Computed values

According to r2SCAN+U+rVV10, PbFeBr5 in C2/c has a me* (2° from [100]) of 11 mₑ, a me* along b of 16 mₑ and an effective mass of electrons at an angle of 2° to the normal of the ab plane of 48 mₑ.